Calculated properties

With HSE06, we obtain for the Co$_4$Fe (101) surface in I4/m (film thickness 7.6 Å) a magnetic moment per atom of 2.22 μ_B/atom.